Computed values

Formula  Symmetry  Case  Theory  Remark  Vacuum work function [eV]
monoclinic PdSi2Ti  P21/m  (0 1 0) face, 3.5 Å thick  PBEsol  -  4.61
monoclinic Ge2MoRu  P21  (1 0 0) face, 4.9 Å thick  PBE  -  4.15
β-cesium chromium trichloride  -  (0 1 0) face, 14.2 Å thick  PBE  not the ground state  3.49
trigonal FeNiPt  P3m1  (11-20) face, 5.3 Å thick  PBEsol  -  4.80